S2 Se2 Sn1 V1 [P3m1, trigonal]
functional: PBE+D3(BJ)
ΔEf: -0.6 eV/atom

O8 Si3 Ti1 [Cmmm, orthorhombic]
functional: DFT (PBE)
remark: doubtful: it includes the strain energy of another functional's geometry
ΔEf: -2.6 eV/atom

NbAs2 [I4/mmm]
functional: vdW-DF
ΔEf: -0.2 eV/atom

Mo1 N2 Ti1 [P3m1, trigonal]
functional: DFT (PBE)
ΔEf: -1.0 eV/atom

CdMgBr2I2 [Pmm2]
functional: PBE+D3(BJ)
ΔEf: -1.2 eV/atom

Al2 As1 Ga1 P2 [P3m1, trigonal]
functional: DFT (PBEsol)
ΔEf: -0.5 eV/atom

SnSi5Ge6 [Pmm2]
functional: DFT (PBEsol)
ΔEf: 0.0 eV/atom

TaFe [Cmmm]
functional: PET-OMat-S (machine-learned potential)
ΔEf: 0.1 eV/atom

As1 Ga1 In2 Sb2 [Imm2, orthorhombic]
functional: r2SCAN meta-GGA
ΔEf: -0.3 eV/atom

C1 N3 Ti4 [Pmmm, orthorhombic]
functional: MACE-MPA-0 (machine-learned potential)
ΔEf: -1.6 eV/atom

Al1 O1 [F-43m, cubic]
functional: DFT-LDA
ΔEf: -2.0 eV/atom

B1 Hf2 Ir3 Li3 [R3m, rhombohedral]
functional: PET-OMat-S (machine-learned potential)
ΔEf: -0.5 eV/atom

Al2 Co1 Pt1 [P4/mmm, tetragonal]
functional: DFT (PBEsol)
remark: doubtful: it includes the strain energy of another functional's geometry
ΔEf: -0.7 eV/atom

InGa2As3 [P3m1]
functional: PET-OMAD-S (machine-learned potential)
ΔEf: -0.2 eV/atom

Al4 P1 Sb3 [P-43m, cubic]
functional: revTPSS
remark: doubtful: it includes the strain energy of another functional's geometry
ΔEf: -0.2 eV/atom

Ag5 Cu1 Sn2 [Immm, orthorhombic]
functional: DFT (PBE)
ΔEf: 0.1 eV/atom

Ba1 Cu3 O12 Ru4 [Im-3, cubic]
functional: vdW-DF-C09
remark: doubtful
ΔEf: -1.3 eV/atom

Bi1 Li1 O3 [R3, rhombohedral]
functional: SevenNet-l3i5 (machine-learned potential)
ΔEf: -1.1 eV/atom

Pt1 S5 Se3 W3 [P3m1, trigonal]
functional: DFT-LDA
remark: doubtful: it includes the strain energy of another functional's geometry
ΔEf: -0.6 eV/atom

nevskite (BiSe) [P-3m1, trigonal]
functional: PBE+D4
remark: doubtful: it includes the strain energy of another functional's geometry
ΔEf: -0.3 eV/atom
measured: formation enthalpy -46.1 kJ/mol (298.15 K)

Al3 Ga3 Ni2 Pt2 [Pm, monoclinic]
functional: DFT-LDA
remark: doubtful: it includes the strain energy of another functional's geometry
ΔEf: -0.7 eV/atom

Al3 As2 In1 P2 [Pmm2, orthorhombic]
functional: DFT (PBE)
ΔEf: -0.5 eV/atom

C2 Mg1 Y2 [P-6m2, hexagonal]
functional: DFT (PBE)
ΔEf: 0.2 eV/atom

ScInN2 [P4/mmm]
functional: DFT-LDA
ΔEf: -1.1 eV/atom